Calculated properties

Calculations on an O atom (bonded to 1 In, 1 Ga and 1 Zn; 2.22 Å from the defect) at interstitial H (charge +1; as a hydroxyl; nearest metals Zn at 2.5 Å, In at 2.7 Å, Zn at 2.7 Å, In at 2.8 Å and Zn at 2.8 Å) in amorphous In-Ga-Zn oxide (In:Ga:Zn = 3:1:1) with r2SCAN meta-GGA (remark: such values missed their lab check; a learned potential made the glass) yield a quadrupole coupling C_Q of ¹⁷O of 4.71 MHz and a field-gradient asymmetry η of 0.85.
Calculations on polar orthorhombic (Pca21) ZrO2 with Zn on 3.12% of the cation sites and compensating vacancies on 1.56% of the O sites ((111) film at 0% biaxial strain, one quasi-random Zr31ZnO63 cell, single domain, axis 1 the long one and 3 along the polarization as counted from fluorite) with r2SCAN+rVV10 yield a clamped-ion piezoelectric constant e33 of 0.62 C/m², an internal-strain part of the piezoelectric constant e33 of -2.16 C/m² and a clamped-ion elastic constant C33 of 415 GPa.
With r2SCAN+rVV10, we obtain for a C atom (in a molecule with no bond to the surface; bonded to 2 H, N and C; one of 2 alike) of intact adsorbed SiMe3(NEt2) on amorphous SiO₂ with a surface OH density of 4.1 nm⁻² (coverage 0.69 per nm²) (remark: one small patch, and a learned potential made the glass; the surface is metastable, as it has a lower form; at best metastable, as a reacted form is lower) a bond length C-H of 1.09 Å, a bond length C-N of 1.48 Å, a bond length C-C of 1.52 Å and a height above the adsorbate-free surface's top heavy atom of 2.3 Å.
Calculations on a wurtzite-type AlN(0001) capacitor with Si-terminated CoSi₂(001) electrodes at zero bias (8 cation planes thick, fluorite-type CoSi2 strained to fit the film, abrupt single-domain model, at the interface that the polarization points away from) with r2SCAN+rVV10 (remark: not checked against measurements; an electrode reconstructed) yield a distance from the film's outermost cations to the electrode's first plane of 2.53 Å, a buckling of the electrode's first plane of 0.61 Å, a Bader charge of the nearer half of the electrode of 6.43 e/nm², a mean Bader charge of the film's outermost N of -2.37 e and a greatest height of the film's N beyond its outermost cations of 0.67 Å.
With HSE06-D3//r2SCAN+rVV10, we obtain for TiF4 adsorbed on amorphous HfO2 with 6.7 OH per nm² (coverage 0.84 per nm², intact) (remark: not checked against measurements; partly dissociated, with a bond stretched by over 18%; one small patch, and a learned potential made the glass; a bond of the surface opens) an adsorption energy (negative if bound) of -2.45 eV.
Calculations on an interstitially incorporated N₂ molecule in amorphous indium-zinc oxide (In:Zn molar ratio of 5:1) (at a site beside a void where it rests at charge 0 as an N2 molecule, with N bonded to In at 2.53 Å, and N bonded to In at 2.57 Å, Fermi level at the conduction band minimum, against N2 gas) with DD-PBE0 (remark: a learned potential made the glass; not checked against measurements; without dispersion; one site in one model; includes a lasting rearrangement of the glass) yield a formation energy (charge 0) of 1.41 eV.
With r2SCAN+rVV10, we obtain for the reaction NH3(g) → NH2* + H* (dissociative adsorption; NH2 goes to the Ga atom and H to the N atom) at two bonded surface atoms (bare Ga and bare N) on GaN (10-10) (clean, 1 In in nearest like top-layer site not bonded to reaction site) (1.32 nm² cell) a Bader charge of the reacting Ga atom at the transition state of 1.68 e and a Bader charge of the reacting H atom at the transition state of 0.50 e.
Calculations on lanthanum and gallium co-doped monoclinic Hf₀.₅Zr₀.₅O₂ (P21/c) on 6.25% and 6.25% of cation sites respectively, with 3.12% of O sites vacant for charge compensation (stress-free, one quasi-random Hf14Zr14La2Ga2O62 cell) with r2SCAN meta-GGA yield a mean static permittivity (at fixed strain) of 21.5, a lowest principal static permittivity (at fixed strain) of 17.9, a middle principal static permittivity (at fixed strain) of 22.1 and a highest principal static permittivity (at fixed strain) of 24.4.
Calculations on gaseous PdF2 (name: palladium difluoride) with B2GP-PLYP-D3(BJ)//ωB97X-D3(BJ) (remark: the singlet is spin-contaminated, so the true gap may differ much; a ground state's spin is unsure) yield an electronic energy of the singlet relative to the triplet of 0.10 eV.
Calculations on single Sr atom on unsupported graphene with a six-carbon pore, one hexagon in size, whose 6 pore-edge atoms are substituted by N with rev-vdW-DF2 on r2SCAN+rVV10 geometries (remark: the same calculation in r2SCAN+rVV10 missed its lab check) yield a binding energy (at its deepest site, against the free atom, positive if bound) of 7.35 eV and an energy relative to an adatom on the pristine sheet (at its deepest site) of -6.42 eV.
Calculations on the gas-phase ion-pair formation e⁻ + HfCpCl → HfCp⁺ + Cl⁻ + e⁻ with PBE0-D3(BJ)//ωB97X-D3(BJ) (remark: not checked against measurements; a ground state's spin is unsure) yield a thermochemical threshold energy at 0 K of 7.85 eV.
With LAK + Boltzmann transport with a constant mean free path, we obtain for Y₂Rh₃Sn₅ in Cmc2₁ (r2SCAN structure, axes a < c < b) (remark: the same calculation in r2SCAN missed its lab check; so anisotropic that a polycrystal's value can lie far from the mean) an apparent carrier density from the size of the mean Hall coefficient at 295 K of 1.12 ×10²² cm⁻³ and a Hall mobility at 295 K per nm of mean free path of 2.44 cm²/(V s).
With rev-vdW-DF2//PBE0-D3(BJ), we obtain for the gas-phase reaction Al(C2H5)Cl2 → AlHCl2 + C2H4 (remark: the same calculation in ωB97M-V missed its lab check) a reaction enthalpy at 298 K of 122.2 kJ/mol.
Calculations on an isolated pair of neutral Ni and Re atoms (lowest electronic state found, relative to the separate atoms) with scalar-relativistic CCSD(T) (remark: not checked against measurements) yield an interaction energy (0.35 Å apart) of 7472.6 eV and an interaction energy (0.9 Å apart) of 237.1 eV.
Calculations on WOCl4 adsorbed on Ru(0001), with a full layer of H in fcc hollows (coverage 0.99 per nm², intact) with vdW-DF2 (remark: not checked against measurements) yield an adsorption energy (negative if bound) of -0.60 eV.
Calculations on AlF₂(ads) → AlF(ads) + F(ads) on CoAl(110) with mixed Al/Co termination with r2SCAN+rVV10//rev-vdW-DF2 (remark: the same calculation in rev-vdW-DF2 missed its lab check; the slab's lower magnetic state isn't used) yield an activation barrier from the adsorbed reactant of 0.59 eV.